First-principles data

crystal; space group; case; functional; magnetic moment [μB/atom]
α-TiCl3; -; 2D sheet, 2-layer-thick film; DFT-PBE; 0.25
TiAlO3; R3c; (11-20) surface, 7.4 Å film; DFT-PBEsol; 0.20
VSnSe4; P2/m; sheet, 2 layers; PBE+D3(BJ); 0.16
(11-20) AgCo surface; P-6m2; d_slab = 5.3 Å; DFT (LDA); 0.85